compound, method, remark, result
single Re atom adsorbed on clean GaN(10-10), transition-state theory on HSE06//r²SCAN+rVV10 with r²SCAN+rVV10's prefactor, "the same calculation in r2SCAN+rVV10 missed its lab check on barriers; the adatom is metastable, as it's lower once it enters or rearranges the surface; assumes that the spin changes freely along the path", Γ_hop per path in the second easiest direction at 25 °C 1.2e-14 s⁻¹; Γ_hop per path in the second easiest direction at 100 °C 4.2e-09 s⁻¹; Γ_hop per path in the second easiest direction at 250 °C 0.0089 s⁻¹; Γ_hop per path in the second easiest direction at 400 °C 29 s⁻¹
isolated Na adatom on W(100), transition-state theory on RPBE with r²SCAN+rVV10's prefactor, the same calculation in r2SCAN+rVV10 missed its lab check on barriers, Γ_hop per path in the second easiest direction at 25 °C 7.3e+09 s⁻¹; Γ_hop per path in the second easiest direction at 100 °C 2.3e+10 s⁻¹; Γ_hop per path in the second easiest direction at 250 °C 8.3e+10 s⁻¹
isolated V adatom on Rh(110), transition-state theory on r²SCAN+rVV10 with PBEsol's prefactor, "this method missed its lab check on barriers; the adatom is metastable, as it's lower once it enters or rearranges the surface; functionals disagree on its spin; the slab's magnetism may be an artefact", Γ_hop per path in the second easiest direction at 25 °C 3.1e-09 s⁻¹; Γ_hop per path in the second easiest direction at 100 °C 4.3e-05 s⁻¹; Γ_hop per path in the second easiest direction at 250 °C 2.3 s⁻¹; Γ_hop per path in the second easiest direction at 400 °C 950 s⁻¹
a single Co adatom on two layers of pseudomorphic Rh on Cu(111), transition-state theory on PBEsol with r²SCAN+rVV10's prefactor, not checked against measurements; a lower route may have been missed; probably depends on the cell's size; the added element's arrangement is assumed, Γ_hop per path in the second easiest direction at 25 °C 3700 s⁻¹; Γ_hop per path in the second easiest direction at 100 °C 220000 s⁻¹; Γ_hop per path in the second easiest direction at 250 °C 2.4e+07 s⁻¹; Γ_hop per path in the second easiest direction at 400 °C 3.2e+08 s⁻¹
"lone Bi atom adsorbed on Cl-covered Si(100)-2×1 (two Cl per dimer, one on each Si atom)", transition-state theory on r²SCAN+rVV10, "this method missed its lab check on barriers; the adatom is metastable, as it's lower once it enters or rearranges the surface; the prefactor is assumed, and may be tenfold off; only a scale, as the barrier is under 3 kT", Γ_hop per path in the second easiest direction at 25 °C 5.1e+10 s⁻¹; Γ_hop per path in the second easiest direction at 100 °C 7.6e+10 s⁻¹; Γ_hop per path in the second easiest direction at 250 °C 1.2e+11 s⁻¹; Γ_hop per path in the second easiest direction at 400 °C 1.5e+11 s⁻¹
single Nb atom adsorbed on clean AlN(10-10), transition-state theory on HSE06//r²SCAN+rVV10 with r²SCAN+rVV10's prefactor, the same calculation in r2SCAN+rVV10 missed its lab check on barriers; assumes that the spin changes freely along the path; functionals disagree on its spin, Γ_hop per path in the second easiest direction at 25 °C 2.7e-24 s⁻¹; Γ_hop per path in the second easiest direction at 100 °C 6.6e-17 s⁻¹; Γ_hop per path in the second easiest direction at 250 °C 1.8e-08 s⁻¹; Γ_hop per path in the second easiest direction at 400 °C 0.00084 s⁻¹
"a single In adatom on Ge(100)-(2×1), with one H on each dimer atom", transition-state theory on rev-vdW-DF2 with r²SCAN+rVV10's prefactor, the same calculation in r2SCAN+rVV10 missed its lab check on barriers, Γ_hop per path in the second easiest direction at 25 °C 300000 s⁻¹; Γ_hop per path in the second easiest direction at 100 °C 5.9e+06 s⁻¹; Γ_hop per path in the second easiest direction at 250 °C 1.8e+08 s⁻¹; Γ_hop per path in the second easiest direction at 400 °C 1.1e+09 s⁻¹
isolated Ti adatom on Ag(110), transition-state theory on PBEsol with r²SCAN+rVV10's prefactor, "the same calculation in r2SCAN+rVV10 missed its lab check on barriers; the adatom is metastable, as it's lower once it enters or rearranges the surface", Γ_hop per path in the second easiest direction at 25 °C 1.8e-14 s⁻¹; Γ_hop per path in the second easiest direction at 100 °C 3.7e-09 s⁻¹; Γ_hop per path in the second easiest direction at 250 °C 0.0042 s⁻¹; Γ_hop per path in the second easiest direction at 400 °C 9.4 s⁻¹
isolated Ag adatom on hydroxylated α-Al2O3(0001) with 15.3 bridging OH per nm², transition-state theory on HSE06//r²SCAN+rVV10 with r²SCAN+rVV10's prefactor, the same calculation in r2SCAN+rVV10 missed its lab check on barriers, Γ_hop per path in the second easiest direction at 25 °C 2.6e+08 s⁻¹; Γ_hop per path in the second easiest direction at 100 °C 1.5e+09 s⁻¹; Γ_hop per path in the second easiest direction at 250 °C 1.1e+10 s⁻¹; Γ_hop per path in the second easiest direction at 400 °C 3.3e+10 s⁻¹
single Au atom adsorbed on clean GaAs(110), transition-state theory on rev-vdW-DF2 with r²SCAN+rVV10's prefactor, the same calculation in r2SCAN+rVV10 missed its lab check on barriers, Γ_hop per path in the second easiest direction at 25 °C 0.00035 s⁻¹; Γ_hop per path in the second easiest direction at 100 °C 0.48 s⁻¹; Γ_hop per path in the second easiest direction at 250 °C 1800 s⁻¹; Γ_hop per path in the second easiest direction at 400 °C 170000 s⁻¹
isolated W adatom on Ir(110), transition-state theory on PBEsol, the same calculation in r2SCAN+rVV10 missed its lab check on barriers, Γ_hop per path in the second easiest direction at 25 °C 1e-25 s⁻¹; Γ_hop per path in the second easiest direction at 100 °C 3e-18 s⁻¹; Γ_hop per path in the second easiest direction at 250 °C 9.8e-10 s⁻¹; Γ_hop per path in the second easiest direction at 400 °C 5.1e-05 s⁻¹